| Crystal | Symmetry | System | Method | Remark | Result |
|---|---|---|---|---|---|
| •Si≡N3 defect near the interface of Si3N4 on polar-face Al0.25Ga0.75N | - | 5.1 Å into the amorphous Si3N4 from interface 2, the N face, (000-1), of Al0.25Ga0.75N against Si3N4, total charge 0, reaction: among the atoms of Si-H + NH3, a step that breaks Si-H, Si-H and N-H and forms Si-H, Si-H and H-N | r2SCAN+rVV10 | one path at one site in one model; a more direct path may be much lower; not checked against measurements | energy barrier from the initial state to the transition state 1.86 eV; reverse barrier 1.86 eV |
| the aqueous oxidation of the Ge-Ge bond of GeH(GeH3)(OH)-GeH3 (a cluster model of germanium) by H2O2 with HF | - | 3 further explicit waters, etchant at 1 mol/L, its parts already together, multistep oxidation | PBE0-D3(BJ)/SMD//B3LYP-D4 | this method missed its lab check; no saddle was found, so a constrained structure stands in for it | G_rel of the Ge–O bond-forming, H-transfer transition state TS1 (25 °C, zero at separated reactants) 59.3 kJ/mol |
| one Cd atom on free-standing monolayer 1H-MoSe2 with two neighbouring empty Se columns | - | where it lands | r2SCAN+rVV10 | this method missed its lab check | distance from the sheet's mid-plane 2.04 Å |
| β-Si3N4(0001) (NH2: 6.0/nm², NH: 6.0/nm²) | - | reaction Si-N-H* + Si2Cl6 → Si-N-Si(SiCl3)Cl2* + HCl (next cycle's ligand exchange; following N-H* + SiCl4 → N-SiCl3* + HCl and then N-SiCl3* + NH3 → N-SiCl2(NH2)* + HCl and then N-SiCl2(NH2)* + NH3 → N-SiCl(NH2)2* + HCl and then N-SiCl(NH2)2* + NH3 → N-Si(NH2)3* + HCl; the grafted Si is bonded to one NH of the surface; SiCl3 = trichlorosilyl), simulation cell of area 1.50 nm² | r2SCAN+rVV10 | this method missed its lab check on barriers | energy barrier relative to the adsorbed reactants 0.35 eV; ΔE_TS (vs. separated reactants) -0.67 eV; back-reaction barrier from the surface-bound products 0.09 eV; effective activation barrier E_eff (maximum height of any state above any preceding state, desorption included) 0.69 eV |
| short-circuited Re(0001)/Pca2_1-ZrO2(001)/Re(0001) heterostructure | - | thickness 8 cation layers, hcp-Re strained to the film's in-plane lattice, single domain, abrupt interfaces, cubic fluorite as the polarization reference | LDA on r2SCAN+rVV10 geometries | not checked against measurements; the electrode is strained by up to 6.0% | out-of-plane electric field E_z inside the film (negative if antiparallel to P) 4.6 MV/cm |
| α-Ge | - | substitutional Pt, at the measured lattice, charge +1, spin 1/2, about C3v symmetry, nucleus: Ge with 4 Ge at 2.45 Å, 8.05 Å from the atom with the most spin, mean of 3 alike | hybrid DFT (HSE06) | sensitive to the k-mesh | net spin within the atom's Voronoi cell 0.007 electrons; site-projected net spin of s character (PAW sphere) 0.002 electrons; integrated p spin density inside the atomic PAW sphere 0.002 electrons |
| reaction Ir(CH2CHCHCH2)(Cp)* + O* → Ir(CH2CHCHCH2)* + cyclo[CH(O)CHCHCHCH]* on Ir(100) | - | - | harmonic transition-state theory on RPBE//rev-vdW-DF2 | the path may rise further; only an estimate, as no saddle converged | log10 of the forward rate coefficient in s⁻¹ per surface site at 200 °C, for unit coverages of the reactants 8.6; log10 of the forward rate coefficient in s⁻¹ per surface site at 300 °C, for unit coverages of the reactants 9.2; log10 of the forward rate coefficient in s⁻¹ per surface site at 400 °C, for unit coverages of the reactants 9.7; 300 °C reverse rate constant per site at unit coverages, log10(k/s⁻¹) -12.8 |
| ZnO(10-10)-supported Fe_4 (clean surface, wurtzite phase) | - | minimum-energy configuration found, non-reacted with the surface | HSE06+D3(BJ)//r2SCAN+rVV10 | the same calculation in r2SCAN+rVV10 missed its lab check; the program warned about an electronic state; the flat form isn't level | per-atom dissociation energy of the supported cluster into isolated adatoms 0.24 eV; mean adsorption energy per atom relative to free atoms (positive = exothermic) 2.50 eV |
| mono-Cl-terminated Si(100)-(2×1) (one Cl bonded to each dimer atom) | - | etch step Cl(g) → Cl (on its neighbour Si), with none of the surface's bonds parted (the first reaction of Cl• near the Si-Si back bond of (*O)(*Si)(*SiCl)SiCl; O inserted in one of its back bonds), cell area 1.18 nm² | RPBE//r2SCAN+rVV10 | not checked against measurements; without the halogen atom's spin-orbit coupling | E_ads before reaction (negative = bound) -0.09 eV |
| amorphous Ga-Zn-O with Ga:Zn = 5:1 | - | O atom (bonded to 3 Ga at 1.84 to 2.01 Å) (the higher in coupling of 2 such), no defects, quench #8 | LAK on r2SCAN geometries | such values missed their lab check; a learned potential made the glass | ¹⁷O quadrupole coupling C_Q (eQV_zz/h) 4.38 MHz |
| clean W(110) surface | - | O atom (in C4H10AlO; bonded to C and Al, and to W of the surface) of the adsorbed product of the step AlMe2(OiPr) → AlMe(OiPr)* + Me*, adsorbed at an areal density of 0.88/nm² | r2SCAN+rVV10 | the product may have lower forms | bond length d(O-C) 1.44 Å; bond length d(O-Al) 1.82 Å; adsorbate–substrate bond distance d(O–W) 2.11 Å; z coordinate relative to the highest non-hydrogen atom of the slab without adsorbate 2.2 Å |
| short-circuited W(111)/wurtzite Al0.86B0.14N(0001)/W(111) capacitor | - | 8 cation layers thick, ordered alloy with zigzag minority-cation chains, bcc W strained to match the film, abrupt interfaces, single domain | RPBE on r2SCAN+rVV10 geometries | not checked against measurements | out-of-plane electric field E_z inside the film (negative if antiparallel to P) -3.7 MV/cm |
| Si2N2O on Si(001) | - | N atom (bonded to 1 H at 1.02 Å and 2 Si at 1.75 Å; 4.6 Å from the defect's centre; 4.6 Å into the amorphous Si2N2O from the other interface) at an O vacancy (charge 0; 2.8 Å into the amorphous Si2N2O from the interface) in a stack | r2SCAN ΔSCF on HSE06 geometries | atoms' shifts narrowly missed their lab check; one small model of the interface | N 1s CLS vs. mean BE inside defect-free a-Si2N2O 0.61 eV |
| [Cu(C4H4O5)(H2O)5]/[Cu(C4H4O5)(H2O)2]⁻ + 3 H2O couple in water | - | ligand, in any protonation state: L-malate | ωB97M-V/SMD//B3LYP-D4 with 12 explicit outer waters | the method's mean absolute error on like measurements is 0.19 V | standard electrode potential vs SHE -0.09 V |
| monoclinic Ga2O3 | - | Rh dopant on a Ga site, on Ga bonded to 6 O at 2.00 Å on average, magnetization 2 μB per cell at charge +2 and 1 μB per cell at charge +1 | DFT (r2SCAN) | one charge would lose its carrier to a band; such barriers missed their lab check, and real ones can be far lower | height of the crossing point above the initial-state minimum in the configuration coordinate diagram, electron capture at q = +2 2.23 eV |
| Si2N2O | Cmc2_1 | defect pair of an Al dopant on a Si site and a P dopant on a Si site, charge +1, spin 1/2, about C1 symmetry, nucleus: Si with 1 O at 1.61 Å and 3 N at 1.70 to 1.77 Å, 1.77 Å from the atom with the most spin | DD-PBE0 on HSE06 geometries | - | net spin within the atom's Voronoi cell -0.006 electrons |